* β-silicon nitride, (Mg(Si) + Mg(Si)) complex, in its lowest form at each charge: HSE06 (remark: not checked against measurements) P_min (q = -2, EF at VBM), lowest principal value of the elastic dipole tensor Pij (P > 0 for expansion) 16.5 eV, intermediate principal double-force moment of the defect (elastic dipole, positive = expansive), charge -2, Fermi level at the top of the valence band 23.8 eV, highest principal component of the elastic dipole tensor, P_max (charge state -2, Fermi level at the valence band maximum, positive for expansion of the host) 33.4 eV
* reactant adduct in the vapor-phase protolysis step ZrCl4 + PH3 → Zr(PH2)Cl3 + HCl, singlet: PBE0-D3(BJ)//ωB97X-D3(BJ) (remark: not checked against measurements) 298 K enthalpy referenced to the isolated reactants -44.0 kJ/mol
* Si–C bond scission in Si(OH)3-CH3, a molecular model of low-k organosilicate glass, via acidic hydrolysis with H3O⁺ in water, 6 further explicit waters, etchant at 1 mol/L, dissociative path: ωB97M-V/C-PCM//B3LYP-D4 (remark: this method missed its lab check; probably too high, as the hydronium must stay beside the bond) Δ‡G at 25 °C (greatest increase from the reactants or any preceding local minimum) 173.9 kJ/mol, log10(k_Eyring/s⁻¹) per bond at 25 °C with 1 mol/L etchant -17.7
* low-density amorphous SiO2 network, reaction Si-O + NH3 → Si-NH2 + H-O of one molecule with one Si-O bond, at one 1.63 Å bond picked for a low transition state, with the attacked Si bonded to 4 O, and the leaving O to 2 Si at an angle of 125° to the bond: r2SCAN+rVV10 (remark: this method missed its lab check on reaction energies; the glass is a bond-switching model) reaction free energy (25 °C, 1 bar of each gas) 0.74 eV, reaction free energy (400 °C, 1 bar of each gas) 1.35 eV, reaction free energy (900 °C, 1 bar of each gas) 2.13 eV
* unsupported 6-cation-layer slab model of the rutile (P42/mnm) SnO2 (110) surface, 2×1 cell, bare, doped with 2 Al for Sn and 1 O vacancy per 43 Å² cell, dopants in the outermost cation layer: one-shot HSE06 on r2SCAN+rVV10 orbitals and geometries (remark: not checked against measurements) solution energy (taking up corundum and giving off rutile SnO2) 0.740 eV per Al
* a 3-atom Au cluster on bare rutile TiO2(110), unreacted with the surface: PBEsol (remark: the same calculation in r2SCAN+rVV10 missed its lab check; depends on the slab's thickness) E_upright/heaped − E_flat -0.37 eV
* the product complex of the gas-phase abstraction MoCl4 + SiCl3 → MoCl3 + SiCl4, quartet: PW6B95-D3(BJ)//ωB97X-D3(BJ) (remark: not checked against measurements) 298 K enthalpy referenced to the isolated reactants -126.6 kJ/mol
* RuH2(PF3)3···NH3 precursor complex on the gas-phase oxidative-addition pathway to RuH3(NH2)(PF3)3, singlet: ωB97M-V//ωB97X-D3(BJ) (remark: not checked against measurements) 298 K enthalpy referenced to the isolated reactants -136.0 kJ/mol
* the aqueous conversion of [Cd(SO4)(OH)(H2O)3]⁻ (trigonal bipyramidal, singlet, ligand bound by 1 sulfuryl O) to [Cd(SO4)(OH)(H2O)4]⁻ (octahedral, singlet, ligand bound by 1 sulfuryl O), balanced by liquid water; ligand, in any protonation state: sulfate: ωB97M-V/SMD//B3LYP-D4 with 12 explicit outer waters and a learned potential's vibrations (remark: not checked against measurements; unsure by about 10 kJ/mol) standard Gibbs energy change at 25 °C 15.0 kJ/mol
* H/Si(100)-(2×1) at 1 ML coverage (one H on each dimerized Si), band of the antisymmetric N-C stretch of CH3 bonded to N (2 modes per cell) at the reacting site after the step Si-H* + HfCp(NMe2)3 → Si-Hf(C5H5)(NMe2)2* + HNMe2, 1.2 nm² cell: r2SCAN+rVV10 (remark: not checked against measurements; the product may have lower forms) integrated IR absorption intensity per cell, polarised along the surface normal 15 km/mol
* tungsten (110) (clean starting surface, added oxygen coverage 4.7 nm⁻²), recoil ejection of WO from the surface, kick along the outward normal to the group WO as a whole with ligands that it shared with its neighbours, which has 10 W-W, 1 W-O and 2 O-W bonds to the surface and whose W lies 1.15 Å below the highest atom, 0.85 nm² cell at 0 K: r2SCAN mean W-W anchoring bond length, pre-kick 2.91 Å, tungsten–oxygen bond length to the surface before the kick 2.11 Å, mean O-W bond length between it and the substrate before the kick 2.04 Å, initial W-O bond length within the group 2.08 Å, total Bader charge of the group before recoil -0.52 e, Bader charge on the kicked W atom before the kick 0.52 e
* BaZrO3 (perovskite, 8 f.u. cell, 1 Ge in place of Zr), stress-free, space group Pm-3m, pseudocubic axes a ≤ b ≤ c: PBEsol on r2SCAN+rVV10 geometries (remark: not checked against measurements; its symmetry isn't settled) a-axis Born effective charge averaged over the Ge atoms 4.88 e, mean germanium dynamical effective charge along the b axis 4.88 e, site-averaged BEC of Ge along c 4.88 e, a-axis Born effective charge averaged over the O atoms -2.89 e, mean oxygen dynamical effective charge along the b axis -2.89 e, site-averaged BEC of O along c -2.89 e
* C vacancy near the interface of nitridated SiO2 with the polar faces of 4H-SiC, 3.2 Å into the 4H-SiC from interface 2, the C face, (000-1), of 4H-SiC against nitrided SiO2, at a site bonded to 4 Si: HISS (remark: one site in one model; includes a wider rearrangement of the stack; the carrier is trapped on other atoms nearby; involves a charge that breaks a bond of the interface's own; the same calculation in HSE06 missed its lab check) thermodynamic transition level ε(+1/0) relative to the 4H-SiC valence band maximum 1.67 eV, thermodynamic transition level ε(0/-1) relative to the 4H-SiC valence band maximum 2.82 eV
* NbAs (I41md), free-standing 2.95 nm thick (001) film, 20 atomic layers, unlike faces with the top one Nb-terminated: RPBE on rescaled r2SCAN geometries (remark: this method missed its lab check on elements' work functions) mean work function φ (upper and lower surfaces) 4.26 eV
* amorphous indium gallium zinc oxide with an atomic ratio of In:Ga:Zn = 2:1:3, O atom (bonded to 2 In, 1 Ga and 1 Zn; 3.60 Å from the defect) at an O vacancy holding two H (charge 0; as two H on metals; the missing O was bonded to 4 In; nearest metals In at 2.2 Å, In at 2.3 Å, In at 2.4 Å, In at 2.8 Å and Zn at 3.0 Å): HSE06 on r2SCAN geometries (remark: such values missed their lab check; a learned potential made the glass) electric quadrupole coupling constant C_Q of the O-17 nucleus -3.13 MHz
* gaseous GeH2(GeH3), name: (germyl)dihydridogermanium: binary-encounter-Bethe (BEB) theory on Hartree-Fock orbitals with an ωB97M-V threshold (remark: this method missed its lab check) maximum total electron-impact ionization cross section 9.33 Å²
* interstitial O atom in the vicinity of the a-Al2O3/a-InGaZnO4 interface, 6.0 Å into the amorphous InGaZnO4 from interface 2, bonded to 2 O at charge +2, bonded to 1 Ga + 3 In + 1 Zn at charge -2: HSE06 (remark: one site in one model; includes a wider rearrangement of the stack; the defect moves or rebonds away from this site; not converged with the cell's size; this method missed its lab check) effective U for charge state +1 -0.31 eV, effective U for charge state -1 -1.02 eV
* a-GaZnO (Ga:Zn = 5:1), H atom (of a hydroxyl; nearest O at 0.968 and 2.27 Å; its O has Ga at 1.93 Å (which has 5 O), Ga at 2.11 Å (4 O)) at interstitial H (charge -1; as a hydroxyl; nearest metals Ga at 2.4 Å, Ga at 2.6 Å, Zn at 2.7 Å, Ga at 3.0 Å and Ga at 3.2 Å): r2SCAN (remark: such values missed their lab check, which had only other elements; a learned potential made the glass; metals trap two of the electrons; includes a lasting rearrangement of the glass) NQCC C_Q for ²H 0.291 MHz, EFG asymmetry parameter η 0.09
* dissociation of adsorbed AlH(CH3)2Cl into AlH(CH3)2* and Cl* on Al-terminated Ni2Al3(10-11): harmonic transition-state theory on optB88-vdW//rev-vdW-DF2 (remark: the same calculation in rev-vdW-DF2 missed its lab check on barriers; an earlier saddle may be higher) log10 k_fwd (s⁻¹) at 200 °C 10.6, log10 k_fwd (s⁻¹) at 300 °C 10.9, log10 k_fwd (s⁻¹) at 400 °C 11.1, 300 °C reverse rate constant per site at unit coverages, log10(k/s⁻¹) 9.3
* breaking of the Si-Ge bond in a cluster model of SiGe, Si(GeH3)(OH)2-GeH3, on reaction with HF2⁻ in the aqueous phase, 4 further explicit waters, etchant at 1 mol/L, associative path: ωB97M-V/SMD//B3LYP-D4 (remark: this method missed its lab check) Gibbs free energy of association of the separated reactants into the reactant complex at 25 °C 17.7 kJ/mol, Gibbs free energy change at 25 °C from the separated reactants to transition state 1 (Si-F bond-forming step) 43.2 kJ/mol, free-energy difference at 25 °C (first intermediate, an adduct, minus separated reactants) 28.6 kJ/mol, G_rel(TS2) at 25 °C (Si–Ge bond rupture, isolated reactants = 0) 34.7 kJ/mol, ΔG of the second intermediate vs. separated reactants (bond broken, new group bound to the center, 25 °C) 14.4 kJ/mol, free energy of the third transition state (2 hydrogen transfers) relative to the isolated reactants at 25 °C 21.6 kJ/mol
* cyclo[C(CCH2)CHCHCHCH] adsorbed on Co/Si-terminated CoSi2(110): detailed balance with unit sticking on RPBE//rev-vdW-DF2 (remark: the same calculation in rev-vdW-DF2 missed its lab check on binding energies) log10 of the thermal desorption rate constant k_des in s⁻¹ at 200 °C 7.4, log10 of the thermal desorption rate constant k_des in s⁻¹ at 300 °C 9.6, log10 of the thermal desorption rate constant k_des in s⁻¹ at 400 °C 11.1
* a parallel bilayer of WSi2N4 in AbBcBbA BcCaCcB stacking, under a vertical pressure of 1 GPa, sites lettered from the bottom, anions in capitals: r2SCAN+rVV10 (remark: not checked against measurements) vertical separation between the closest atomic planes of neighboring layers 2.909 Å, out-of-plane potential difference (top minus bottom, in vacuum) 163.4 mV, rigid-layer shear (C) mode frequency 17.5 cm⁻¹, rigid-layer compressional mode frequency 33.0 cm⁻¹, avg. ESP at upper-layer atoms minus avg. ESP at lower-layer atoms 159.5 mV, electron transfer from the bottom layer to the top layer -3.43 ×10¹² cm⁻²
* Cu(hfac)(cod)* → Cu(cyclo[CH2CH2CHCHCH2CHCHCH])(hfac)* + H* on Al-terminated θ-CuAl2(001) at 3.8 CH3 per nm² precoverage, 1.83 nm² cell, cod: 1,5-cyclooctadiene, hfac: hexafluoroacetylacetonate: rev-vdW-DF2 (remark: this method missed its lab check on clean surfaces' barriers; the surface itself rearranges; a bond is so stretched that an adsorbate may be little more than its pieces; an adsorbed state may be short-lived; it may split as it lands; the search may have missed a lower arrangement of the layer) activation energy from the adsorbed reactant 1.82 eV
* cristobalite-like GeSe2 (I-42d), interstitial Ni: DD-RSH-CAM (remark: a lower state may be missing; this method missed its lab check on levels) luminescence band width at 300 K for capture of a hole by the defect with charge +1 0.25 eV
* third activated complex formed as the H2PO4⁻ ion breaks the Si–N bond of Si(NHSiH3)2(NH2)-NH2 (a cluster mimicking silicon nitride) in aqueous solution, 3 further explicit waters, etchant at 1 mol/L, associative path; at this point: Si-N breaks: B3LYP-D4/C-PCM Si(central)–N(leaving) bond length 2.614 Å, imag. freq. (abs. value) 110 cm⁻¹
* reaction AlH3(N(CH3)3)* → AlH3* + N(CH3)3* on Al/Ni-terminated NiAl(110) precovered with 3.0 Me-amd per nm², 1.64 nm² cell, Me-amd: N,N'-dimethylacetamidinate: optB88-vdW//rev-vdW-DF2 (remark: the same calculation in rev-vdW-DF2 missed its lab check on clean surfaces' barriers; getting through the layer probably has a higher barrier) activation energy from the adsorbed reactant 0.93 eV, transition-state energy relative to the gas-phase reactant 0.36 eV
* pristine Cu(100) slab, band of the symmetric Si-C stretch of CH3 bonded to Si (one mode per cell) at the reacting site after the step SiMe3(NMe2) → SiMe3* + NMe2*, 1.0 nm² cell: PBEsol (remark: the product may have lower forms) ⟨d⟩ of the stretching bonds 1.903 Å
* [Hf(C7H5O2)(OH)3(H2O)2](aq), distorted pentagonal bipyramidal, singlet, ligand bound by 2 carboxyl O; ligand, in any protonation state: benzoate: B3LYP-D4/C-PCM with no outer waters Hf–O(carboxyl) bond length 2.326 Å, d_min(Hf–OH) 2.012 Å, longest Hf–OH bond 2.050 Å, shortest Hf–OH2 bond length 2.312 Å, length of the longest hafnium–water bond 2.355 Å
* pristine iridium (111) substrate, Cl atom (bonded to In, and to Ir of the surface; one of 2 alike) of intact adsorbed InCl3, coverage 0.98 per nm²: r2SCAN on r2SCAN+rVV10 geometries (remark: at best metastable, as a reacted form is lower) ground-state Bader charge of Cl -0.48 e, atoms-in-molecules (AIM) charge on Cl with the core vacancy present and its charge counted 0.01 e, screening electrons gained by the adsorbate with the core hole (Bader count, which overstates charge transfer) 0.63
* a-InGaO (In:Ga = 1:2), O atom (bonded to 1 In and 2 Ga; 2.96 Å from the defect) at an O vacancy holding one H (charge -1; as H on metal; the missing O was bonded to 3 Ga; nearest metals Ga at 1.6 Å, Ga at 2.1 Å, Ga at 2.9 Å, In at 3.1 Å and In at 3.4 Å): r2SCAN (remark: not checked against measurements; a learned potential made the glass; metals trap two of the electrons, and in HSE06 such forms are almost never as stable as charge +1; includes a lasting rearrangement of the glass; without the cell's charged background, about 0.2 eV higher per unit of positive charge; with the core hole its sign may differ) initial-state oxygen 1s core-electron binding energy minus its mean value in the film without defects 0.19 eV, O 1s binding energy shift without final-state effects, relative to the same atom in the absence of the defect 0.02 eV
* hydroxylated monoclinic HfO2(-111) surface bearing 2.3 terminal OH and 2.3 bridging OH per nm², reaction O-H* + SiH(NMe2)3 → O-SiH(NMe2)2* + HNMe2 (first ligand exchange), 1.31 nm² cell: r2SCAN+rVV10 highest occupied level of the slab relative to the vacuum level before the reaction -7.02 eV, lowest unoccupied energy level of the starting slab with respect to vacuum -2.18 eV
* amorphous InGaZnO4 of low density (5.53 g/cm³), In atom (neighbours O at 2.06, 2.19, 2.24 and 2.32 Å; H at 1.73 Å; nearest metal Zn at 2.94 Å; 1.73 Å from the defect) at an O vacancy with one H 4.3 Å away (charge +1; as H on metal; the missing O was bonded to 3 Ga and 1 Zn; the metals nearest to the vacant site are Ga at 2.1 Å, Zn at 2.2 Å, Ga at 2.4 Å, Ga at 2.5 Å and Ga at 3.1 Å): HSE06 on r2SCAN geometries (remark: such values missed their lab check, which had only other elements; a learned potential made the glass; the structure isn't a minimum in HSE06) ¹¹⁵In NQCC (C_Q) -329 MHz, EFG asymmetry parameter η 0.61